Calculated properties

gas-phase dissociation HfCp2Me⁺ → HfCp2⁺ + CH3 by ωB97M-V//ωB97X-D3(BJ) (remark: not checked against measurements) -> dissociation energy at 0 K 2.97 eV